Simulation summary

| compound | space group | functional | result |
|---|---|---|---|
| BaSr2Al4 | Immm | r2SCAN | quadrupole coupling size (Sr) 8.65 MHz; highest NQR line (Sr) 1.43 MHz |
| AsBBa$_{3}$S$_{7}$ | Pnma, no. 62 | r²SCAN+rVV10 | quadrupole coupling size (As) 7.61 MHz; highest NQR line (As) 4.29 MHz |
| InMg$_{2}$Sn$_{2}$ | P4/mbm, no. 127 | r2SCAN | quadrupole coupling size (In) 106 MHz; highest NQR line (In) 17.7 MHz; field gradient Vzz (Sn) -13.2 ×10²¹ V/m²; field gradient's asymmetry (Sn) 0.57 |
| Cr$_{3}$NbS$_{8}$ | R-3m, no. 166 | r2SCAN | quadrupole coupling size (Nb) 35.1 MHz; highest NQR line (Nb) 5.86 MHz |
| HHoS | P-6m2, no. 187 | r2SCAN | quadrupole coupling size (S) 2.81 MHz; highest NQR line (S) 1.41 MHz |
| Cl$_{2}$S$_{4}$SbTl$_{5}$ | Amm2, no. 38 | r²SCAN+rVV10 | quadrupole coupling size (Cl) 6.37 MHz; highest NQR line (Cl) 3.21 MHz |
| La4ScZn | P4/mmm | r2SCAN | quadrupole coupling size (Zn) 4.03 MHz; highest NQR line (Zn) 1.21 MHz |
| Cr$_{3}$LiMn$_{2}$O$_{8}$ | R3m, no. 160 | r²SCAN+U | quadrupole coupling size (Cr) 11.5 MHz; highest NQR line (Cr) 6.04 MHz |
| Ac$_{3}$Cl$_{3}$MoO$_{6}$ | P6$_{3}$/m, no. 176 | r2SCAN | quadrupole coupling size (Cl) 5.82 MHz; highest NQR line (Cl) 3.01 MHz |
| Ca$_{2}$CoRh$_{2}$ | Immm, no. 71 | r2SCAN | quadrupole coupling size (Co) 50.7 MHz; highest NQR line (Co) 10.6 MHz; field gradient Vzz (Rh) -7.01 ×10²¹ V/m²; field gradient's asymmetry (Rh) 0.67 |
| SrCa2Sn3Te6 | C2/m | r²SCAN+rVV10 | quadrupole coupling size (Ca) 0.363 MHz; highest NQR line (Ca) 0.078 MHz |
| Ag$_{7}$NbO$_{24}$S$_{6}$ | R-3, no. 148 | r2SCAN | quadrupole coupling size (S) 9.03 MHz; highest NQR line (S) 4.54 MHz |
| Nb$_{2}$SiV$_{3}$ | R-3m, no. 166 | r2SCAN | quadrupole coupling size (V) 2.06 MHz; highest NQR line (V) 0.413 MHz; field gradient Vzz (Si) -3.10 ×10²¹ V/m²; field gradient's asymmetry (Si) 0.00 |
| Br$_{3}$CsLiNa | Cmcm, no. 63 | r²SCAN+rVV10 | quadrupole coupling size (Na) 0.473 MHz; highest NQR line (Na) 0.256 MHz; field gradient Vzz (Li) -0.059 ×10²¹ V/m²; field gradient's asymmetry (Li) 0.21; quadrupole coupling size (Li) 0.057 MHz; highest NQR line (Li) 0.029 MHz |
| LaO(NO3) | Pmmn | r2SCAN | quadrupole coupling size (N) 0.304 MHz; highest NQR line (N) 0.272 MHz |
| As$_{2}$CuLa | Fmm2, no. 42 | r2SCAN | quadrupole coupling size (Cu) 3.90 MHz; highest NQR line (Cu) 1.95 MHz |